formula; symmetry; case; lab value; method; calculated E_gap [eV]
Cs2SiS3; C2/m; -; -; SCAN0; 5.0
W3Ir5; Amm2; -; -; optB86b-vdW; 0.0
Cs2LiAlCl6; Fm-3m; on the lattice of Cs2LiScCl6; -; GW (G0W0 from HSE06); 7.0
Zr8HfTiGa2; I4/mmm; -; -; HISS; 0.0
Bi2Sn3As6; R3m; -; -; HSE06; 0.0
InN; P-6m2; -; InN (phase not stated): band gap 0.7 eV (298 K, low doping, approximate); r2SCAN; 0.0
ZrCoSi; P4/nmm; -; -; HSE06; 0.0
Mg6GeO8; Fm-3m; -; -; r2SCAN+D3(BJ)-ATM; 5.2